DFT results

When beta-AlNi (temperature: 600 K) is calculated with r2SCAN meta-GGA, the force from third-order IFCs as % of that from second-order IFCs at classical thermal displacements is 24, the percentage contribution of four-phonon processes to the scattering of heat-carrying phonons is 19 and the coherences' conductivity κ_C as a percentage of total lattice thermal conductivity is 2. When the Sr 3d5/2 core level of tetragonal Ta2Bi2SrO9 is calculated with HSE06 hybrid DFT, the binding energy relative to the valence band maximum is 129.52 eV.